Computed values

formula & space group & system & method & remark & result \\
\hline
cubic Y$_2$O$_3$ & Ia-3 & Fe atom occupying an Y lattice site, on Y bonded to 6 O at 2.28 Å on average, magnetization 4 μB per cell at charge +1 and 5 μB per cell at charge 0 & DFT-HSE06 & - & configuration coordinate displacement ΔQ for the +1/0 transition 2.51 amu^½ Å; ΔR$_{max}$ between charge states +1 and 0 0.21 angstrom \\
wurtzite GaN & - & complex of a Ca atom occupying a Ga lattice site and a missing Ga atom, spin-polarized, total moment 2 μB at charge state -2 and 1 μB at charge state -3 & HISS & one charge is never the lowest (negative U); the pair isn't bound at some charges & configuration coordinate displacement ΔQ for the -2/-3 transition 1.75 amu^½ Å; ΔR$_{max}$ between charge states -2 and -3 0.12 angstrom \\
oxygen vacancy near the Al$_2$O$_3$/In$_{0.5}$Ga$_{0.5}$As(110) interface & - & 0.8 Å into the amorphous Al2O3 from interface 2, the lower (110) face of In0.5Ga0.5As against Al2O3, at a site bonded to 2 Al + 1 Ga & DFT-HSE06 & one site in one model; one charge is only metastable; includes a wider rearrangement of the stack; this method missed its lab check; includes rebonding & configuration coordinate displacement ΔQ for the 0/-1 transition 4.8 amu^½ Å \\
3C-SiC & F-43m & Fe on Si's site, net spin 2 μB at charge +2 and 1 μB at charge +1 & DFT-HSE06 & the spin is unsure & configuration coordinate displacement ΔQ for the +2/+1 transition 0.46 amu^½ Å; ΔR$_{max}$ between charge states +2 and +1 0.03 angstrom \\
C interstitial near the SiO$_2$/4H-SiC(11-20) interface & - & 1.3 Å into the amorphous SiO2 from interface 2, bonded to 1 C + 1 H + 1 O + 1 Si at charge +2, bonded to 1 O + 2 Si at charge -2 & DFT-HSE06 & one site in one model; one charge is only metastable; includes a wider rearrangement of the stack; the defect moves or rebonds away from this site; this method missed its lab check; includes rebonding & configuration coordinate displacement ΔQ for the 0/-2 transition 13.9 amu^½ Å \\
cubic ZnTe & F-43m & missing Te atom, spin-polarized, total moment 1 μB at charge state +1 and 0 μB at charge state 0 & DFT-HSE06 & one charge is never the lowest (negative U) & configuration coordinate displacement ΔQ for the +1/0 transition 13.46 amu^½ Å; ΔR$_{max}$ between charge states +1 and 0 1.29 angstrom \\
diamond cubic Si & Fd-3m & Pt on Si's site next to interstitial C, net spin 0 μB at charge 0 and 1 μB at charge -1, in a metastable form at charge 0 & DD-r2SCAN & the same atoms are lower as another defect & configuration coordinate displacement ΔQ for the 0/-1 transition 3.52 amu^½ Å; ΔR$_{max}$ between charge states 0 and -1 0.21 angstrom \\
wurtzite ZnO & P63mc & As on O's site, net spin 0 μB at charge +5 and 1 μB at charge +4, in a metastable form at charge +5 & DD-r2SCAN & it has rearranged away from the named sites; one charge is never the lowest (negative U); the same atoms are lower as another defect; an unsure charge correction & configuration coordinate displacement ΔQ for the +5/+4 transition 12.23 amu^½ Å; ΔR$_{max}$ between charge states +5 and +4 1.15 angstrom \\